DFT results

* La2CuAu2 (C2/m, #12): r²SCAN average volume per atom 24.7 Å3/atom
* Mg3AsN (I4/mcm, #140): HSE average volume per atom 14.9 Å3/atom